BaPdTe [I41md], As on Te's site, in the growth that favours it most / r2SCAN+rVV10 with HSE06 band edges (remark: further charges may be stable) / formation energy for E$_{F}$ in the middle of the band gap 0.57 eV